Formula & Case & Functional & Remark & Transition-state energy relative to the adsorbed state [eV] & ΔE‡ relative to the separated reactants [eV] \\
\hline
4H-SiC(0001), with one H on each top Si atom & reaction Si-H* + HfCl4 → Si-Cl* + HfHCl3, 0.98 nm² cell & HSE06-D3(BJ)//r2SCAN+rVV10 & r2SCAN+rVV10 missed its lab check on barriers; on the hexagonally stacked one of this polytype's two terraces & 1.45 & 0.92 \\